We ran RPBE//r2SCAN+rVV10 on the reaction Ga(CH3)3(g) → Ga(CH3)2* + CH3* (dissociative adsorption) at two bonded surface atoms (bare Si and bare Si) on otherwise H-covered Si(110) (1.25 nm² cell) (remark: r2SCAN+rVV10 missed its lab check on barriers; the saddle may be that of another motion) and found that its activation barrier (from the adsorbed state) is 0.09 eV, its transition-state energy (relative to the separated reactants) is 0.18 eV, its reverse barrier (from an intermediate) is 1.96 eV and its overall barrier (largest rise from any state to a later one) is 0.18 eV.